At the AM05 level, Ta4Nb4HfTiC10 (space group P2/m) (remark: doubtful: it includes the strain energy of another functional's geometry) shows a ΔE_mix vs. R-3m Ta2Nb2TiC5 and R-3m Ta2Nb2HfC5 of 3.485 meV atom⁻¹.